With r2SCAN+rVV10, we obtain for Fd-3m LaRh2(100) deposited on I-4 Cu2ZnSnS4(100) (remark: this method failed a lab check: work of separation) a work of separation (WoS) of 2.75 J m-2.